Relaxed structures from a DFT study of interstitial Ni at the Ga core of the perfect 60° dislocation in GaP (F-43m)

They can include metastable forms and reference structures, such as a clean host or a free molecule. Learned potentials proposed many of the starting structures, and made any amorphous part.

The defect in the dipole's cell (Ga288NiP288, charge +1, net moment 0.9 μB), relaxed in r2SCAN:
577
Lattice="18.2202 -18.9769 -0.8794 21.7806 18.9769 0.4988 0 0 15.4207" pbc="T T T"
P 23.791 -0.418 -0.225
P 22.086 -3.566 -0.006
Ga 17.605 -2.762 -0.021
Ga 24.296 -2.755 -0.005
Ni 30.256 -0.948 -0.007
P 20.056 -6.72 0.14
Ga 22.272 -5.931 0.119
P 15.454 -3.604 0.062
P 29.083 -3.001 0.097
P 19.866 -16.205 0.191
Ga 15.537 -15.399 0.244
Ga 22.153 -15.402 0.19
P 22.308 -13.027 0.216
Ga 24.581 -12.257 0.234
Ga 17.875 -12.242 0.243
P 17.905 -9.883 0.243
P 24.633 -9.854 0.21
Ga 20.12 -9.085 0.2
Ga 26.89 -9.026 0.248
P 26.903 -6.58 0.179
Ga 15.629 -5.953 0.198
Ga 29.167 -5.621 0.231
P 10.664 -0.668 0.241
P 15.662 -13.047 0.302
Ga 13.521 -9.127 0.356
P 13.465 -6.799 0.354
Ga 11.184 -2.936 0.373
P 11.325 -9.906 0.482
Ga 31.898 -2.622 0.495
Ga 9.106 -6.139 0.586
P 38.912 -0.416 0.634
Ga 34.723 0.463 0.633
P 6.884 -6.795 0.693
P 9.094 -3.849 0.708
Ga 4.988 -2.75 0.844
P 32.461 -0.316 0.754
P 35.1 2.789 0.807
Ga 33.113 6.758 0.927
P 5.525 -0.429 1.035
Ga 7.865 0.308 1.044
Ga 1.191 0.425 1.01
Ga 30.867 3.799 0.992
P 30.888 6.094 1.028
P 8.491 2.639 1.107
P 28.734 2.945 1.145
Ga 28.668 9.866 1.125
Ga 10.909 3.335 1.234
P 10.88 5.791 1.212
Ga 26.506 6.778 1.202
P 13.133 9.107 1.23
P 26.466 9.108 1.218
P 24.333 5.948 1.315
Ga 13.124 6.677 1.282
P 19.876 9.081 1.334
Ga 15.394 9.882 1.305
Ga 22.093 9.884 1.311
P 22.152 12.246 1.338
P 15.462 12.273 1.31
Ga 24.369 13.059 1.298
P 15.616 2.737 1.414
Ga 17.833 3.549 1.444
Ga 24.459 3.6 1.376
P 17.692 5.92 1.363
Ga 19.911 6.714 1.362
Ga 17.735 13.037 1.352
P 17.939 15.407 1.414
P 24.543 15.417 1.377
Ga 20.224 16.217 1.42
P 13.856 -0.503 1.498
P 22.306 2.755 1.462
Ga 16.006 0.38 1.594
Ga 29.156 0.667 1.552
P 20.503 -0.418 1.682
P 27.081 -0.297 1.733
Ga 22.671 0.408 1.675
P 18.737 -3.569 1.929
Ga 20.925 -2.765 1.896
P 25.525 -3.505 1.968
Ga 14.339 -2.803 1.971
Ga 27.743 -2.588 2.002
Ga 18.801 -15.401 2.127
Ga 21.199 -12.239 2.144
P 21.243 -9.868 2.13
Ga 23.483 -9.08 2.127
P 16.737 -6.741 2.126
P 23.441 -6.701 2.061
Ga 18.927 -5.93 2.059
Ga 25.675 -5.879 2.084
P 16.556 -16.226 2.162
P 18.959 -13.037 2.164
Ga 14.596 -12.246 2.243
P 27.999 -9.889 2.193
Ga 16.805 -9.095 2.175
P 30.268 -6.558 2.193
P 14.61 -9.906 2.27
Ga 12.37 -6.038 2.297
P 12.251 -3.719 2.281
Ga 10.225 -9.168 2.432
Ga 32.57 -5.89 2.357
P 10.2 -6.861 2.488
P 32.778 -3.511 2.459
Ga 35.109 -2.749 2.48
Ga 5.847 -5.976 2.644
P 35.613 -0.412 2.589
Ga 37.895 0.408 2.579
Ga 31.352 0.657 2.618
P 5.934 -3.637 2.747
Ga 8.143 -2.972 2.673
Ga 34.087 3.63 2.753
P 34.172 5.96 2.831
P 2.22 -0.4 2.932
P 31.882 2.937 2.865
P 8.757 -0.704 2.996
Ga 4.506 0.417 2.96
P 5.018 2.756 2.996
Ga 7.367 3.487 3.029
P 7.47 5.886 3.048
Ga 29.796 6.823 2.98
P 29.772 9.133 3.032
Ga 27.656 3.717 3.084
P 27.61 6.038 3.115
Ga 9.752 6.649 3.116
Ga 12.006 9.963 3.128
P 12.169 2.625 3.2
P 14.301 5.902 3.232
Ga 23.228 6.737 3.247
P 16.522 9.085 3.242
P 23.187 9.09 3.231
Ga 25.384 9.898 3.161
P 25.418 12.241 3.21
Ga 12.625 0.261 3.32
P 25.551 2.825 3.324
Ga 14.406 3.51 3.301
P 21.036 5.924 3.295
Ga 16.543 6.703 3.277
Ga 18.764 9.87 3.262
P 18.833 12.241 3.278
Ga 21.074 13.043 3.275
P 21.275 15.406 3.34
Ga 23.522 16.236 3.32
P 18.994 2.754 3.396
Ga 21.184 3.564 3.375
P 17.178 -0.419 3.568
P 23.829 -0.401 3.641
Ga 19.354 0.4 3.572
Ga 25.956 0.514 3.606
Ga 17.605 -2.761 3.835
P 15.454 -3.603 3.918
P 22.098 -3.558 3.853
Ga 24.311 -2.743 3.857
P 19.865 -16.207 4.047
Ga 22.15 -15.406 4.046
P 20.06 -6.718 3.994
P 26.876 -6.632 4.035
Ga 22.278 -5.926 3.974
P 29.146 -3.267 3.994
Ga 15.507 -15.417 4.097
P 22.304 -13.033 4.072
Ga 24.575 -12.267 4.089
Ga 17.868 -12.248 4.097
P 17.904 -9.886 4.098
P 24.623 -9.87 4.065
Ga 20.12 -9.084 4.055
Ga 26.876 -9.055 4.104
Ga 15.63 -5.951 4.053
Ga 29.126 -5.724 4.098
P 10.664 -0.667 4.096
P 15.652 -13.059 4.156
Ga 13.524 -9.125 4.211
P 13.466 -6.797 4.209
Ga 11.184 -2.935 4.227
P 11.328 -9.903 4.337
Ga 31.602 -2.621 4.328
Ga 9.107 -6.137 4.441
P 6.886 -6.792 4.549
P 38.919 -0.42 4.495
P 32.228 -0.305 4.543
Ga 34.552 0.428 4.508
P 9.094 -3.847 4.562
Ga 4.988 -2.752 4.699
P 35.062 2.758 4.659
Ga 30.902 3.798 4.827
Ga 33.119 6.761 4.779
P 5.524 -0.43 4.89
Ga 7.864 0.307 4.899
Ga 1.193 0.424 4.867
P 30.896 6.095 4.88
P 8.49 2.638 4.962
P 28.746 3.002 5.003
Ga 28.669 9.87 4.981
Ga 10.908 3.335 5.088
P 10.879 5.791 5.065
Ga 13.123 6.679 5.134
Ga 26.503 6.791 5.057
P 13.129 9.109 5.08
P 26.466 9.117 5.075
Ga 24.452 3.61 5.244
P 17.693 5.921 5.219
P 24.333 5.956 5.176
Ga 19.913 6.715 5.218
P 19.877 9.081 5.19
Ga 15.391 9.881 5.161
Ga 22.095 9.884 5.167
P 22.153 12.245 5.194
P 15.46 12.27 5.17
Ga 17.733 13.036 5.209
Ga 24.371 13.054 5.156
P 24.544 15.413 5.234
P 15.617 2.739 5.269
P 22.304 2.757 5.32
Ga 17.834 3.551 5.3
P 17.947 15.404 5.28
Ga 20.227 16.214 5.281
P 13.855 -0.502 5.354
Ga 16.005 0.381 5.449
P 20.508 -0.416 5.537
Ga 22.678 0.41 5.525
P 27.146 -0.328 5.564
P 18.74 -3.568 5.784
P 25.561 -3.502 5.82
Ga 14.338 -2.802 5.825
Ga 20.929 -2.764 5.751
Ga 29.061 0.867 5.832
P 23.442 -6.7 5.917
Ga 18.929 -5.929 5.914
Ga 25.679 -5.885 5.94
Ga 27.82 -2.643 5.867
P 16.545 -16.231 6.012
Ga 18.792 -15.404 5.979
P 18.954 -13.04 6.018
Ga 21.195 -12.241 5.999
P 21.242 -9.869 5.985
P 27.996 -9.903 6.049
Ga 16.807 -9.093 6.03
Ga 23.482 -9.082 5.982
P 16.739 -6.739 5.981
Ga 14.598 -12.243 6.098
P 14.613 -9.904 6.124
P 30.261 -6.598 6.055
P 12.25 -3.718 6.136
Ga 12.37 -6.038 6.152
Ga 32.554 -5.879 6.204
Ga 10.226 -9.166 6.287
P 10.2 -6.86 6.343
P 32.713 -3.493 6.255
Ga 35.065 -2.75 6.318
P 35.579 -0.416 6.421
Ga 37.869 0.404 6.419
Ga 5.848 -5.978 6.501
Ga 8.143 -2.973 6.528
Ga 31.356 0.681 6.53
P 5.936 -3.639 6.603
Ga 34.1 3.639 6.607
P 31.9 2.953 6.723
P 34.176 5.966 6.686
P 2.22 -0.401 6.789
Ga 4.506 0.415 6.816
Ga 29.805 6.825 6.832
P 8.756 -0.705 6.851
P 5.016 2.754 6.851
Ga 7.365 3.483 6.884
Ga 27.649 3.76 6.947
P 7.467 5.881 6.903
P 29.774 9.134 6.887
P 27.608 6.067 6.977
Ga 9.749 6.641 6.973
Ga 12.005 9.943 6.991
Ga 25.389 9.889 7.026
P 12.168 2.626 7.055
P 14.299 5.903 7.086
Ga 16.541 6.703 7.133
Ga 23.23 6.74 7.107
P 16.52 9.085 7.097
P 23.188 9.092 7.089
Ga 18.762 9.87 7.117
P 18.831 12.24 7.135
P 25.421 12.234 7.069
Ga 21.073 13.041 7.131
Ga 12.625 0.262 7.175
P 25.567 2.807 7.171
Ga 14.404 3.511 7.155
Ga 21.185 3.564 7.234
P 21.038 5.924 7.152
P 21.276 15.404 7.199
Ga 23.522 16.235 7.177
P 18.995 2.755 7.252
P 17.178 -0.418 7.422
Ga 19.355 0.401 7.425
Ga 25.971 0.481 7.449
P 23.836 -0.409 7.487
P 22.106 -3.558 7.704
Ga 17.603 -2.76 7.688
Ga 24.325 -2.751 7.706
P 20.06 -6.718 7.85
Ga 22.278 -5.927 7.829
P 15.453 -3.603 7.772
P 19.858 -16.208 7.899
Ga 22.146 -15.407 7.899
P 22.301 -13.034 7.926
Ga 24.573 -12.27 7.943
P 24.621 -9.872 7.92
Ga 20.12 -9.085 7.91
P 26.875 -6.638 7.892
Ga 15.63 -5.952 7.907
P 29.158 -3.281 7.874
P 10.664 -0.669 7.948
Ga 15.509 -15.418 7.953
P 15.653 -13.059 8.012
Ga 17.868 -12.248 7.953
P 17.904 -9.886 7.953
Ga 26.874 -9.061 7.958
Ga 29.128 -5.743 7.955
Ga 13.524 -9.126 8.066
P 13.466 -6.797 8.064
Ga 11.183 -2.937 8.083
P 11.327 -9.903 8.192
Ga 31.622 -2.637 8.179
Ga 9.106 -6.139 8.298
P 38.9 -0.418 8.34
P 6.885 -6.797 8.406
P 9.093 -3.849 8.419
P 32.272 -0.322 8.402
Ga 34.574 0.422 8.362
P 35.069 2.756 8.513
Ga 4.991 -2.752 8.554
Ga 33.119 6.762 8.633
P 5.527 -0.431 8.744
Ga 1.182 0.423 8.717
Ga 30.904 3.801 8.679
P 30.896 6.097 8.738
Ga 7.865 0.307 8.755
P 8.49 2.636 8.817
Ga 28.67 9.864 8.84
P 28.748 2.995 8.854
Ga 10.908 3.333 8.944
P 10.879 5.787 8.922
Ga 26.513 6.768 8.939
P 13.13 9.099 8.94
P 26.47 9.101 8.944
P 24.337 5.949 9.031
Ga 13.123 6.673 8.992
P 19.876 9.079 9.044
Ga 15.387 9.884 9.014
Ga 22.093 9.883 9.023
P 22.154 12.243 9.048
P 15.451 12.278 9.019
Ga 24.371 13.056 9.009
P 15.614 2.739 9.124
Ga 24.468 3.603 9.095
P 17.691 5.919 9.073
Ga 19.91 6.714 9.072
Ga 17.724 13.038 9.061
P 17.919 15.408 9.122
P 24.548 15.414 9.087
Ga 20.209 16.215 9.13
P 13.854 -0.503 9.209
P 22.314 2.755 9.175
Ga 17.831 3.549 9.155
Ga 16.004 0.381 9.303
P 20.509 -0.416 9.386
P 27.143 -0.333 9.424
Ga 22.681 0.407 9.374
P 18.737 -3.569 9.635
Ga 20.923 -2.765 9.597
P 25.556 -3.505 9.676
Ga 14.337 -2.803 9.681
Ga 27.814 -2.647 9.729
Ga 29.072 0.85 9.66
Ga 18.794 -15.403 9.835
P 21.241 -9.869 9.84
Ga 23.481 -9.083 9.837
P 16.737 -6.74 9.836
P 23.44 -6.701 9.772
Ga 18.928 -5.929 9.768
Ga 25.676 -5.887 9.796
P 16.547 -16.23 9.868
P 18.955 -13.039 9.874
Ga 21.196 -12.241 9.854
P 27.995 -9.904 9.906
Ga 16.806 -9.094 9.885
P 30.261 -6.601 9.916
Ga 14.599 -12.243 9.952
P 14.612 -9.904 9.98
Ga 12.369 -6.041 10.007
P 12.249 -3.72 9.991
Ga 10.224 -9.171 10.142
Ga 32.553 -5.879 10.061
P 32.705 -3.491 10.126
P 10.199 -6.865 10.199
Ga 35.062 -2.754 10.177
P 35.586 -0.419 10.28
Ga 37.877 0.405 10.278
Ga 31.363 0.688 10.349
Ga 5.847 -5.977 10.356
Ga 8.143 -2.973 10.384
P 5.935 -3.637 10.459
Ga 34.104 3.641 10.457
P 34.175 5.966 10.541
P 2.222 -0.401 10.635
P 31.905 2.952 10.573
P 8.755 -0.705 10.707
Ga 4.508 0.416 10.667
P 5.017 2.755 10.704
Ga 7.365 3.483 10.738
Ga 29.803 6.814 10.694
P 29.773 9.124 10.746
P 7.467 5.881 10.758
Ga 9.749 6.64 10.828
Ga 12.005 9.941 10.848
P 12.168 2.625 10.911
Ga 27.697 3.673 10.864
P 14.299 5.902 10.945
P 27.627 6.005 10.855
P 16.52 9.083 10.948
P 23.186 9.088 10.943
Ga 25.383 9.898 10.877
P 25.418 12.241 10.922
Ga 12.625 0.261 11.031
P 25.57 2.812 11.033
Ga 14.404 3.511 11.013
P 21.035 5.923 11.005
Ga 16.54 6.702 10.986
Ga 23.228 6.734 10.961
Ga 18.762 9.868 10.97
P 18.832 12.239 10.982
Ga 21.073 13.041 10.982
P 21.277 15.404 11.041
Ga 23.523 16.236 11.025
P 18.993 2.753 11.105
Ga 21.184 3.562 11.084
P 17.177 -0.421 11.274
P 23.828 -0.409 11.337
Ga 19.353 0.399 11.275
Ga 25.958 0.497 11.3
Ga 17.603 -2.762 11.542
Ga 24.296 -2.753 11.548
P 15.453 -3.605 11.627
P 22.086 -3.562 11.551
P 20.057 -6.72 11.705
P 26.872 -6.636 11.749
Ga 22.274 -5.929 11.683
P 29.128 -3.276 11.741
P 19.866 -16.207 11.753
Ga 15.516 -15.414 11.809
Ga 22.151 -15.406 11.754
P 22.303 -13.033 11.781
Ga 24.575 -12.268 11.798
Ga 17.87 -12.247 11.809
P 17.904 -9.886 11.808
P 24.621 -9.871 11.776
Ga 20.12 -9.086 11.766
Ga 26.874 -9.058 11.813
Ga 15.627 -5.955 11.762
Ga 29.122 -5.733 11.807
P 10.664 -0.669 11.805
P 15.654 -13.057 11.867
Ga 13.518 -9.132 11.921
P 13.463 -6.802 11.92
Ga 11.184 -2.937 11.939
P 11.321 -9.915 12.048
Ga 31.594 -2.639 12.051
Ga 9.106 -6.139 12.152
P 38.927 -0.421 12.185
P 32.253 -0.315 12.239
Ga 34.592 0.435 12.214
P 6.885 -6.795 12.26
P 9.094 -3.849 12.274
Ga 4.987 -2.75 12.409
P 35.069 2.765 12.37
Ga 30.888 3.761 12.534
Ga 33.109 6.747 12.489
P 5.523 -0.429 12.6
Ga 7.863 0.307 12.61
Ga 1.198 0.424 12.567
P 30.886 6.063 12.597
P 8.489 2.638 12.673
Ga 28.668 9.867 12.692
P 28.805 2.795 12.773
Ga 10.908 3.335 12.8
P 10.879 5.791 12.779
Ga 26.503 6.784 12.773
P 13.129 9.108 12.801
P 26.465 9.111 12.787
P 17.691 5.92 12.928
P 24.334 5.945 12.884
Ga 13.122 6.678 12.851
Ga 19.91 6.714 12.927
P 19.875 9.081 12.899
Ga 15.392 9.879 12.867
Ga 22.092 9.884 12.876
P 22.151 12.246 12.902
P 15.463 12.268 12.864
Ga 17.735 13.032 12.912
Ga 24.368 13.059 12.864
P 24.542 15.417 12.942
P 15.616 2.737 12.979
P 22.305 2.754 13.027
Ga 17.833 3.549 13.009
Ga 24.459 3.595 12.957
P 17.949 15.4 12.961
Ga 20.23 16.213 12.977
P 13.855 -0.503 13.064
P 20.501 -0.419 13.239
Ga 16.006 0.38 13.159
Ga 22.669 0.406 13.224
P 27.08 -0.326 13.267
P 18.736 -3.57 13.492
P 25.497 -3.514 13.512
Ga 14.338 -2.804 13.536
Ga 20.923 -2.767 13.455
P 23.436 -6.705 13.628
Ga 18.926 -5.931 13.624
Ga 25.668 -5.885 13.649
Ga 27.714 -2.626 13.557
P 16.559 -16.226 13.722
Ga 18.802 -15.401 13.689
P 18.959 -13.038 13.729
Ga 21.198 -12.24 13.709
P 21.242 -9.87 13.696
Ga 16.806 -9.094 13.74
Ga 23.481 -9.083 13.693
P 16.736 -6.741 13.691
Ga 14.6 -12.242 13.808
P 14.61 -9.904 13.835
P 27.999 -9.89 13.762
P 30.271 -6.563 13.77
P 12.25 -3.721 13.846
Ga 12.369 -6.041 13.863
Ga 32.579 -5.894 13.908
P 32.777 -3.515 13.939
Ga 29.054 0.65 13.875
Ga 10.223 -9.172 13.997
Ga 35.115 -2.759 14.015
P 10.199 -6.865 14.054
P 35.638 -0.423 14.107
Ga 37.912 0.407 14.118
Ga 5.846 -5.976 14.21
Ga 8.142 -2.972 14.239
P 5.934 -3.636 14.313
Ga 31.608 0.7 14.258
Ga 34.117 3.646 14.322
P 34.175 5.97 14.398
P 2.219 -0.398 14.496
Ga 4.506 0.417 14.526
P 31.902 2.978 14.452
Ga 29.795 6.815 14.541
P 8.757 -0.704 14.562
P 5.018 2.757 14.56
Ga 7.366 3.486 14.595
Ga 27.678 3.711 14.649
P 7.469 5.886 14.614
P 29.772 9.126 14.596
P 27.61 6.029 14.674
Ga 9.751 6.648 14.686
Ga 25.383 9.897 14.73
Ga 12.006 9.96 14.71
P 12.169 2.625 14.766
P 14.3 5.901 14.799
Ga 16.542 6.703 14.842
Ga 23.228 6.736 14.813
P 16.521 9.085 14.805
P 23.186 9.09 14.797
Ga 18.763 9.87 14.826
P 18.832 12.241 14.841
P 25.418 12.241 14.776
Ga 21.073 13.043 14.839
Ga 12.624 0.26 14.886
P 25.569 2.797 14.881
Ga 14.405 3.51 14.867
Ga 21.182 3.561 14.94
P 21.035 5.923 14.86
P 21.274 15.407 14.902
Ga 23.52 16.239 14.884
P 18.993 2.753 14.961
P 17.179 -0.42 15.132
Ga 19.355 0.399 15.134
Ga 25.918 0.46 15.173
